According to r2SCAN + spin-orbit coupling, C13H20N2O5 (C2/c, No. 15) has an energy separation of the spin-split valence bands of 0.00 meV, a valence-band spin-splitting coefficient α of 0.00 eV Å, a spin splitting of the conduction band of 0.00 meV and a conduction-band spin-splitting coefficient α of 0.00 eV Å.

At the r2SCAN + spin-orbit coupling level, C4H8GeO8 (P2_1/c, No. 14) shows an energy separation of the spin-split valence bands of 0.00 meV, a valence-band spin-splitting coefficient α of 0.00 eV Å, a spin splitting of the conduction band of 0.00 meV and a conduction-band spin-splitting coefficient α of 0.00 eV Å.